Computed values

Task: estimate the PBE result for a sheet of NbMoS3Se (-1.5% uniaxial strain along a shortest lattice vector).
Answer: in-plane lateral strain 0.383 %